Computed values

ordered ScIn0.2Al0.8 (P4/mmm, #123) was studied in r2SCAN, where its energy of formation equals -0.5 eV per atom.
Within r2SCAN+rVV10, C16H13FN2O2 (P-1, #2) is found to have a hole mass (at 9° from a) of 3.0 m_e and a hole mass (at 6° from b) of 7.1 m_e.
Within r2SCAN, TaNb4Ni4P4 (I4/m, #87) is found to have a field gradient Vzz (Ta) of -8.18 ×10²¹ V/m², a field gradient's asymmetry (Ta) of 0.00, a quadrupole coupling size (Ta) of 627 MHz, a highest NQR line (Ta) of 134 MHz, a field gradient Vzz (Nb) of -3.94 ×10²¹ V/m² and a field gradient's asymmetry (Nb) of 0.34.
Within r2SCAN, SnSbO4 (Cmmm, #65) is found to have a shear modulus of 81.0 GPa, a Young's modulus of 212 GPa, a Poisson ratio of 0.31, a density of 6.60 g/cm³, a hydrostatic bulk modulus of 182 GPa and a universal anisotropy index of 1.8.